Calculated properties

Sc₂Se₃ [Immm]
functional: r²SCAN
energy relative to the R-3 structure: 8.94 meV/atom